Computed values

According to PW91, Rb2WCl6 (Fm-3m) has an average DOS within approximately ±0.2 eV of the Fermi level of 1.341 states/eV per atom.

According to DFT-LDA, ordered FeNi2Ge0.5Si0.5 (P4/mmm) ((001) plane strained biaxially by +1%) has an average DOS within approximately ±0.2 eV of the Fermi level of 1.243 states/eV per atom, a degree of spin polarisation around EF of -58.61 %, a largest on-site spin moment of 2.135 μ_B, an energy relative to the unstrained structure of 1.591 meV atom⁻¹ and an avg. in-plane stress (+ = tension) of 1.703 GPa.

According to optB88-vdW, the niobium phosphide NbP (P-6m2) has an average DOS within approximately ±0.2 eV of the Fermi level of 0.278 states/eV per atom and a mean magnitude of the group velocity on the Fermi surface of 3.031 10⁵ m/s.

According to r2SCAN meta-GGA, TaNb3C2N2 (Pmm2) has an average DOS within approximately ±0.2 eV of the Fermi level of 0.532 states/eV per atom.

According to DFT-LDA, SnCdSeTe (Pm) (on the lattice of SnGeSeTe) has an average DOS within approximately ±0.2 eV of the Fermi level of 0.167 states/eV per atom and a mean magnitude of the group velocity on the Fermi surface of 6.978 10⁵ m/s.

At the revPBE level, ordered GaTe0.5Se0.5 (R-3m) ((11-20) plane strained biaxially by +2%) shows an average DOS within approximately ±0.2 eV of the Fermi level of 0.421 states/eV per atom.

According to DFT (PBEsol), bct Sn (I4/mmm) (started as I4/mmm) has an average DOS within approximately ±0.2 eV of the Fermi level of 0.534 states/eV per atom and an energy relative to the β-Sn phase of 24.32 meV atom⁻¹.

At the DFT (PBE) level, ordered Zr0.5Ti0.5N (P-3m1) (with the lattice vectors of ZrMoN2) shows an average DOS within approximately ±0.2 eV of the Fermi level of 0.526 states/eV per atom and a mean magnitude of the group velocity on the Fermi surface of 3.792 10⁵ m/s.